{"compound": "Ta₃B₄", "space_group": "#71", "method": "r2SCAN", "shear modulus [GPa]": 225, "modulus of elasticity in tension [GPa]": 544}
{"compound": "Y₅Ru₂Bi", "space_group": "#140", "method": "r2SCAN+rVV10", "bulk modulus K [GPa]": 64}
{"compound": "AuBTe₂", "space_group": "#122", "method": "HSE06+D3", "ε(0)": 14}
{"compound": "ZnNi₄O₅", "space_group": "#166", "method": "r2SCAN+U", "ΔHf [eV atom⁻¹]": -1.2}
{"compound": "HgAsO₂", "space_group": "#14", "method": "Meep, on r2SCAN+rVV10 with the gap of HSE06", "193 nm extinction ratio as a wire-grid polarizer [dB]": 27.5, "transmission of the wire grid at 193 nm [%]": 28}
{"compound": "Ag₃TaS₄", "space_group": "#31", "system": "(010) slab", "method": "r2SCAN+rVV10", "surface energy σ [J/m²]": 0.3}
{"compound": "SrB₂O₄", "space_group": "#61", "method": "r2SCAN", "ε(0)": 6}
{"compound": "CuNi₄O₅", "space_group": "#12", "method": "r2SCAN+U", "cell volume per atom [Å^3/atom]": 9}
{"compound": "Sc3Ni2Os4", "space_group": "C2/m", "method": "r2SCAN, quasi-harmonic to first order", "mean linear thermal expansion coefficient at 300 K from r2SCAN [×10⁻⁶ K⁻¹]": 7.3, "r2SCAN average linear TEC in the range 300–1000 K [×10⁻⁶ K⁻¹]": 7.8, "average Grüneisen parameter at 300 K (r2SCAN)": 1.81, "constant-volume thermal pressure coefficient at 300 K from the r2SCAN functional [MPa/K]": 4.62}
{"compound": "Ru₃IrHgSb₉Te₃", "space_group": "#146", "method": "r2SCAN", "ΔHf [eV atom⁻¹]": -0.3}
{"compound": "PbSn2PoTe2", "space_group": "I4/mmm", "method": "r2SCAN+rVV10", "cell volume per atom [Å^3/atom]": 33}
{"compound": "SrBi₂SnS₅", "space_group": "#156", "method": "Meep, on r2SCAN with the gap of HSE06", "365 nm extinction ratio as a wire-grid polarizer [dB]": 35.4, "transmission of the wire grid at 365 nm [%]": 59}
{"compound": "Sc₂Mo₂C₃", "space_group": "#12", "system": "(001) slab", "method": "r2SCAN", "surface energy σ [J/m²]": 2.1}
{"compound": "SrGeO3", "space_group": "Pm-3m", "system": "temperature: 300, bands: hse06, carriers: electrons, doping: 19", "method": "strained cells' levels (r2SCAN, without spin-orbit coupling)", "electron DP constant [eV]": 12.0}
{"compound": "Mg₆VO₇", "space_group": "#148", "method": "r2SCAN+U", "shear modulus [GPa]": 130, "modulus of elasticity in tension [GPa]": 311}
{"compound": "AlSiCN", "space_group": "Pmc21", "method": "HSE06", "calculated bandgap energy [eV]": 3.5}
{"compound": "Co₂AlGe₂", "space_group": "#164", "method": "r2SCAN", "frequency increase Δω of the highest Raman mode on a linear contraction of 1% [cm⁻¹]": 12.5}
{"compound": "Cu₉Sc₅Se₁₂", "space_group": "#8", "system": "temperature: 300, bands: hse06, carriers: electrons, doping: 19", "method": "derived from AMSET without the carriers' screening of phonons (r2SCAN's bands fitted to HSE06's, with spin-orbit coupling), and from the phonons' Boltzmann equation (r2SCAN+rVV10)", "peak n-type ZT at 300 K with the calculated lattice thermal conductivity": 0.30}
{"compound": "Rh₃B₂", "space_group": "#167", "system": "spin-orbit: if heavy", "method": "phonons alone in r2SCAN, at 300 K", "r2SCAN electron-phonon resistivity at 300 K, SOC-corrected where applicable [uOhm cm]": 14.99, "electron MFP at 300 K (r²SCAN, incl. SOC correction if any) [nm]": 9.0}
{"compound": "RbTeO₃", "space_group": "#107", "system": "gap: HSE06, wavelength: 589, thickness: 500", "method": "an independent-particle absorption spectrum (r2SCAN, shifted to HSE06's gap)", "calculated offset of the absorption edge above Eg [eV]": 1.43, "n(589 nm)": 2.54, "double refraction for 589 nm light": 0.902}
{"compound": "Mg3Sb2", "space_group": "I41/acd", "system": "(114) surface", "method": "r2SCAN", "surface energy σ [J/m²]": 0.5}
{"compound": "Mg₆Be₂₄Se₂₅S₅", "space_group": "#6", "system": "(001) slab", "method": "r2SCAN+rVV10", "surface energy σ [J/m²]": 0.6}
{"compound": "Ca₂CdAs₂", "space_group": "#62", "method": "HSE06", "ΔHf [eV atom⁻¹]": -1.0}
{"compound": "GaAs", "space_group": "Pnnm", "method": "r2SCAN+rVV10", "total magnetic moment per atom [Bohr magnetons per atom]": 0.0}